DFT results

- neutral Ne atom interacting with a neutral S atom in vacuum, most stable electronic state found, E = 0 for the dissociated atoms: scalar-relativistic LDA (remark: not checked against measurements) potential energy of interaction with the atoms 0.1 Å apart 11819.4 eV, potential energy of interaction with the atoms 0.125 Å apart 8295.4 eV, potential energy of interaction with the atoms 0.15 Å apart 6121.5 eV, potential energy of interaction with the atoms 0.2 Å apart 3621.7 eV, potential energy of interaction with the atoms 0.25 Å apart 2281.2 eV, potential energy of interaction with the atoms 0.3 Å apart 1510.7 eV
- one K atom on a free-standing h-BN monolayer with a four-atom vacancy (one B atom plus its three nearest neighbors removed), transition state for permeation through the layer: r2SCAN+rVV10 sheet deformation energy 0.80 eV
- clean (0001) facet of Ru, bis(cyclopentadienyl)dimethylhafnium adsorbed, 1.01 nm² periodic slab model: r2SCAN+rVV10 adsorption energy of the intact molecule, negative when bound -1.96 eV
- aqueous half-reaction [Au(OH)2(H2O)2]⁺ + 2 H⁺ + 2 e⁻ ⇌ [Au(H2O)2]⁺ + 2 H2O: PBE0-D3(BJ)/SMD//B3LYP-D4 with 12 explicit outer waters (remark: the method's mean absolute error on like measurements is 0.19 V) standard reduction potential vs. SHE 1.29 V
- Si-I, F–Sn defect pair (F(i)–Sn(Si)), charge 0, spin 1/2, about Cs symmetry, nucleus: Si with 3 Si at 2.33 Å and 1 Sn at 2.51 Å, 2.51 Å from the atom with the most spin: HSE06 (remark: this charge is never the stable one; probably depends on the cell's size; the isotropic part lacks core polarization) smallest-magnitude principal value of the ²⁹Si hyperfine tensor -39.1 MHz, intermediate-magnitude principal value of the ²⁹Si hyperfine tensor -39.7 MHz, ²⁹Si A-tensor eigenvalue of greatest magnitude -49.7 MHz
- otherwise H-terminated GaN(0001), reaction GaCl3(g) + NH2* → NH(GaCl2)* + HCl(g) (exchange with a surface group; the two bonds swap partners) at a surface Ga atom, 3/4 ML H, with an H-terminated Ga neighbour, 1.05 nm² supercell: RPBE//r2SCAN+rVV10 (remark: not checked against measurements; the surface rearranged as it relaxed) transition-state energy relative to the adsorbed state 1.71 eV, E_TS − E(separated reactants) 0.44 eV, reverse activation barrier measured from the adsorbed final state 0.09 eV, overall energy barrier including desorption (largest rise from any state to a later one) 1.71 eV
- bare a-InGaZnO4 surface, Cl atom (bonded to Mo, and to Zn of the surface) of intact adsorbed MoO2Cl2, adsorbate coverage of 0.86 per nm²: r2SCAN ΔSCF on r2SCAN+rVV10 geometries (remark: not checked against measurements; one small patch, and a learned potential made the glass; partly dissociated, with a bond stretched by over 18%; at best metastable, as a reacted form is lower) ΔE_B(Cl 2p3/2) relative to Mo-bonded Cl in MoO2Cl2 gas -1.18 eV, Cl 2p3/2 initial-state shift vs. Mo-bound Cl in MoO2Cl2(g) 0.16 eV, core-hole screening part of the Cl 2p3/2 CLS relative to Cl bonded to Mo in an isolated MoO2Cl2 molecule -1.34 eV
- gaseous ZnH(NHtBu), name: (tert-butylamido)hydridozinc: B2GP-PLYP-D3(BJ)//ωB97X-D3(BJ) (remark: not checked against measurements) vertical IE 8.05 eV, IP_ad 7.85 eV
- AlRu in Pm-3m, B(i) migration, exposed to B2H6 and H2 at 1 bar each, extrapolated from infinite dilution, ignoring compound formation: RPBE + harmonic transition-state theory on rescaled r2SCAN geometries and vibrations (remark: not checked against measurements; beyond the dilute limit, so only a formal value) base-10 logarithm of the permeability in atoms per meter per second at 400 °C 12.7, base-10 logarithm of the permeability in atoms per meter per second at 800 °C 18.7
- gaseous Ir(iPr-amd)(CO), name: carbonyl(N,N'-diisopropylacetamidinato)iridium: ωB97M-V//ωB97X-D3(BJ) iridium 5d content of the orbital containing the added electron in the relaxed negative ion 92 %, nitrogen 2p content of the orbital containing the added electron in the relaxed negative ion 5 %, excess-electron orbital RMS radius (optimised anion) 1.3 Å
- Al in Fm-3m, intrinsic stacking fault on (111), in a short supercell: r2SCAN (remark: rough) expansion normal to the fault plane 0.06 Å
- the gas-phase reaction Al(dmamp)3 → Al(dmamp)2 + dmamp, dmamp: 1-dimethylamino-2-methyl-2-propoxo: a collision-limit estimate on ωB97M(2)//PBE0-D3(BJ) (remark: not checked against measurements) upper bound on log10(k∞/s⁻¹) at 200 °C -34.5, upper bound on log10(k∞/s⁻¹) at 300 °C -24.7, upper bound on log10(k∞/s⁻¹) at 400 °C -17.8
- amorphous gallium zinc oxide with an atomic Ga:Zn ratio of 1:5, O atom (bonded to 1 Ga and 2 Zn; 2.57 Å from the defect) at interstitial H (charge +1; as a hydroxyl; nearest metals Zn at 2.6 Å, Zn at 2.7 Å, Zn at 2.8 Å, Zn at 3.0 Å and Zn at 3.0 Å): r2SCAN (remark: not checked against measurements; a learned potential made the glass; includes a lasting rearrangement of the glass; without the cell's charged background, about 0.2 eV higher per unit of positive charge; with the core hole its sign may differ) ΔE_B(O 1s, initial state) with respect to the pristine-film O average -0.29 eV, initial-state contribution to the O 1s binding energy shift, referenced to the same atom with no defect present 0.00 eV
- clean 2×2-reconstructed AlN(0001) with aluminum adatoms, reaction SiH4(g) → SiH3* + H* (dissociative adsorption; SiH3 goes to the Al adatom and H to the Al rest atom) at an adatom and the nearest rest atom (bare Al and bare Al), computational cell spanning 1.00 nm^2: rev-vdW-DF2//r2SCAN+rVV10 (remark: r2SCAN+rVV10 missed its lab check on barriers; other bonds change too) activation barrier (from an intermediate) 0.37 eV, barrier height measured from the separated reactants -0.35 eV
- SiClCH2CHCH2 dissociation into CH2CHCH2 and SiCl on the Ni-terminated (100) surface of δ-Ni2Si (lattice axes b < a < c): r2SCAN+rVV10//rev-vdW-DF2 (remark: the same calculation in rev-vdW-DF2 missed its lab check; the surface itself rearranges) activation energy (E_a) relative to the adsorbed reactant state 0.76 eV
- distorted form of the adsorbate-free c-TaN(100) surface, Si atom (in C3H9Si; bonded to 3 C, and to Ta of the surface) of reacted SiMe3Cl (split into C3H9Si (on Ta) and Cl (on Ta)), adsorbate coverage of 0.65 per nm²: r2SCAN+rVV10 (remark: the thin slab distorts; the surface is metastable, as it has a lower form; other products may be lower) shortest Si–C bond 1.89 Å, largest bond length d(Si–C) 1.92 Å, bond length between adsorbate Si and surface Ta 2.64 Å, z − z(top heavy atom of the adsorbate-free surface) 2.0 Å